{"formula": "hydroxylated alpha-phase Al2O3 (0001) with 15.3 × 10¹⁴ bridging OH groups per cm²", "case": "O atom (in a molecule with no bond to the surface; bonded to H and C; accepting an H bond from O, donating an H bond to O) of intact adsorbed 2,2,6,6-tetramethyl-3,5-heptanedione (enol), at a coverage of 0.73/nm²", "xc": "PBEsol ΔSCF on r2SCAN+rVV10 geometries", "remark": "its lab check passed, but had no case like this", "O 1s core-level binding energy (CLBE, from the surface's pre-adsorption vacuum level, aligned to one measured peak) [eV]": 538.07, "O 1s binding energy shift relative to the substrate peak [eV]": 3.73}
{"formula": "clean monoclinic ZrO2(-111) slab", "case": "surface O atom (bonded to 3 Zr, and to Si of the adsorbate; 0.5 Å below the adsorbate-free surface's top heavy atom) beside intact adsorbed SiH2(NHtBu)2, at a coverage of 0.75/nm²", "xc": "PBEsol ΔSCF on r2SCAN+rVV10 geometries", "remark": "its lab check passed, but had no case like this", "O 1s core-level binding energy (CLBE, from the surface's pre-adsorption vacuum level, aligned to one measured peak) [eV]": 536.08, "O 1s binding energy shift relative to the substrate peak [eV]": 0.74}
{"formula": "bare (111) surface of cubic bixbyite In2O3", "case": "O atom (bonded to H and C, and to In of the surface; donating an H bond to O) of intact adsorbed iPrOH, at a coverage of 0.56/nm²", "xc": "r2SCAN ΔSCF on r2SCAN+rVV10 geometries", "O 1s core-level binding energy (CLBE, from the surface's pre-adsorption vacuum level, aligned to one measured peak) [eV]": 537.91, "O 1s binding energy shift relative to the substrate peak [eV]": 2.97, "initial-state contribution to the O 1s core-level shift relative to the substrate peak [eV]": 1.41, "relaxation contribution to the O 1s chemical shift with respect to the substrate peak [eV]": 1.56}
{"formula": "α-cristobalite SiO2(101) with 4.9 single silanols per nm²", "case": "surface O atom (bonded to Si, and to Hf of the adsorbate; 0.3 Å below the adsorbate-free surface's top heavy atom) beside the adsorbed product of the step O-Hf(OEt)3* → O-HfH(OEt)2* + MeCH=O (earlier: Hf(OEt)4 monomer binds at O-H and loses OEt as EtOH), coverage 0.61 per nm²", "xc": "r2SCAN ΔSCF on r2SCAN+rVV10 geometries", "remark": "its lab check passed, but had no case like this; the product may have lower forms", "O 1s core-level binding energy (CLBE, from the surface's pre-adsorption vacuum level, aligned to one measured peak) [eV]": 536.74, "O 1s binding energy shift relative to the substrate peak [eV]": -1.23, "initial-state contribution to the O 1s core-level shift relative to the substrate peak [eV]": -0.69, "relaxation contribution to the O 1s chemical shift with respect to the substrate peak [eV]": -0.54}
{"formula": "hydroxyl-covered anatase TiO2(001) with a terminal OH density of 4.7 × 10¹⁴ cm⁻²", "case": "surface O atom (bonded to Ti, and to Ti of the adsorbate; level with the adsorbate-free surface's top heavy atom; one of 2 alike) beside the adsorbed product of the step O-H* + O-TiI3* → (O)2TiI2* + HI (earlier: TiI4 binds at O-H and loses I as HI), at a coverage of 0.78/nm²", "xc": "PBEsol ΔSCF on r2SCAN+rVV10 geometries", "remark": "its lab check passed, but had no case like this; the real surface's full reconstruction is left out; the product may have lower forms", "O 1s core-level binding energy (CLBE, from the surface's pre-adsorption vacuum level, aligned to one measured peak) [eV]": 536.00, "O 1s binding energy shift relative to the substrate peak [eV]": 0.32}
{"formula": "bare, unpassivated (110) In0.5Ga0.5As", "case": "O atom (bonded to H and O) of intact adsorbed H2O2, at a coverage of 0.69/nm²", "xc": "r2SCAN ΔSCF on r2SCAN+rVV10 geometries", "remark": "its lab check passed, but had no case like this; the alloy is an ordered stand-in; at best metastable, as a reacted form is lower; less sure, as electrons probably drifted into a level that the hole pulls down", "O 1s core-level binding energy (CLBE, from the surface's pre-adsorption vacuum level, aligned to one measured peak) [eV]": 537.71}
{"formula": "hydroxylated wurtzite ZnO(10-10), with 3.0 terminal OH, 3.0 bridging OH and 3.0 H2O per nm² of surface", "case": "surface O atom (bonded to H, and to Mo of the adsorbate; donating an H bond to O; 2.3 Å above the adsorbate-free surface's top heavy atom) beside reacted MoO2Cl2 (split into ClHMoO3 (with OH from the slab, with no bond to the surface) and Cl (on Zn)), at a coverage of 0.75/nm²", "xc": "r2SCAN ΔSCF on r2SCAN+rVV10 geometries", "remark": "its lab check passed, but had no case like this; other products may be lower; less sure, as electrons probably drifted into a level that the hole pulls down", "O 1s core-level binding energy (CLBE, from the surface's pre-adsorption vacuum level, aligned to one measured peak) [eV]": 536.71, "O 1s binding energy shift relative to the substrate peak [eV]": 1.76, "relaxation contribution to the O 1s chemical shift with respect to the substrate peak [eV]": 0.91}
{"formula": "hydroxylated monoclinic HfO2(001) surface (7.6 bridging OH/nm²)", "case": "O atom (bonded to 2 H, and to Hf of the surface; donating 2 H bonds to O) of intact adsorbed H2O, at a coverage of 0.95/nm²", "xc": "r2SCAN ΔSCF on r2SCAN+rVV10 geometries", "remark": "its lab check passed, but had no case like this", "O 1s core-level binding energy (CLBE, from the surface's pre-adsorption vacuum level, aligned to one measured peak) [eV]": 538.94, "O 1s binding energy shift relative to the substrate peak [eV]": 3.64, "initial-state contribution to the O 1s core-level shift relative to the substrate peak [eV]": 1.64, "relaxation contribution to the O 1s chemical shift with respect to the substrate peak [eV]": 2.00}
{"formula": "(0001)-oriented β-Si3N4 with surface concentrations of 6.0 × 10¹⁴ NH2/cm² and 6.0 × 10¹⁴ NH/cm²", "case": "O atom (in a molecule with no bond to the surface; bonded to H and O; donating an H bond to N; one of 2 alike) of intact adsorbed H2O2, at a coverage of 0.67/nm²", "xc": "HSE06 ΔSCF on r2SCAN+rVV10 geometries", "remark": "its lab check passed, but had no case like this; less sure, as electrons probably drifted into a level that the hole pulls down", "O 1s core-level binding energy (CLBE, from the surface's pre-adsorption vacuum level, aligned to one measured peak) [eV]": 536.82}
{"formula": "bare (111)-oriented platinum surface", "case": "O atom (bonded to H and C; donating an H bond to O) of intact adsorbed acetylacetone (enol), at a coverage of 0.94/nm²", "xc": "PBEsol ΔSCF on r2SCAN+rVV10 geometries", "remark": "its lab check passed, but had no case like this", "O 1s binding energy (referenced to the Fermi level, calibrated to one measured line) [eV]": 532.19}
{"formula": "amorphous Ta2O5 with 4.7 OH per nm²", "case": "O atom (bonded to Mo, and to Ta of the surface) of intact adsorbed MoO2Cl2, coverage 0.79 per nm²", "xc": "HSE06 ΔSCF on r2SCAN+rVV10 geometries", "remark": "its lab check passed, but had no case like this; one small patch, and a learned potential made the glass; the surface is metastable, as it has a lower form", "O 1s core-level binding energy (CLBE, from the surface's pre-adsorption vacuum level, aligned to one measured peak) [eV]": 535.72, "O 1s binding energy shift relative to the substrate peak [eV]": 0.40}
{"formula": "monoclinic HfO2(001) film with TaN(001) top and bottom electrodes", "case": "O atom (bonded to 1 Al at 1.81 Å and 2 Hf at 1.96 to 2.12 Å; bonded to the added Al; 2.0 Å into the monoclinic HfO2(001) from the electrode's outer plane) at Al on Ta's site (0.3 Å outside the electrode's outer plane) in a stack", "xc": "PBEsol ΔSCF on r2SCAN geometries", "remark": "atoms' shifts narrowly missed their lab check; one small model of the interface; the stack has a lower, rebuilt form; includes a wider rearrangement of the stack; the oxide's binding energies are probably too high", "O 1s BE (vs. EF, calibrated to one measured line) [eV]": 532.05}